At the r²SCAN level, PdCrZr2 in P4/mmm shows a calculated E_gap of 0.0 eV. At the r²SCAN level, NbBa3O6 in P1 shows an elastic modulus c11 of 125 GPa, an elastic modulus c12 of 65.4 GPa, an elastic modulus c13 of 65.0 GPa, an elastic modulus c22 of 106 GPa, an elastic modulus c23 of 76.5 GPa and an elastic modulus c33 of 123 GPa. According to r²SCAN, AlAuS2 in P63/mmc has a hull distance of 0.0 meV/atom, a cohesive energy (E_coh) of 4.09 eV/atom, a crystal density of 6.17 g/cm³ and an energy of formation including the spin-orbit interaction of -0.846 eV/atom. According to r²SCAN, GdAu2S4O16 in C2/m has an electron effective mass of 6.60 mₑ. At the r²SCAN level, Ir2ZrSi2 in I4/mmm shows a DOS at EF of 0.31 per eV per atom. At the r2SCAN+rVV10 level, SnAg2SrSe4 in I222 shows a shear modulus μ of 14.1 GPa, a modulus of elasticity in tension of 38.0 GPa, a Poisson ratio (ν) of 0.34, a crystal density of 5.79 g/cm³, a hydrostatic bulk modulus of 37.6 GPa and an A^U of 0.61. According to r2SCAN+rVV10, ScLiGeSe3 in P21/m has a heat of formation of -1.3 eV/atom. According to r²SCAN, MnMoB3 in Cmcm has a site-resolved magnetic moment (Mo) of -0.09 μ_B and a site-resolved magnetic moment (Mn) of 2.20 μ_B.